With SevenNet-l3i5 (machine-learned potential), we obtain for LuSi2NbO8 (I-4m2, #119) a volume of 11.1 Å³ per atom. With PBEsol, we obtain for a neutral germanium self-interstitial (Ge_i) in SiGe5N8 (Pm, #6) (28-atom cell) a calculated widest gap near the Fermi level of 1.631 eV and a calculated gap between filled and empty levels of 0.318 eV.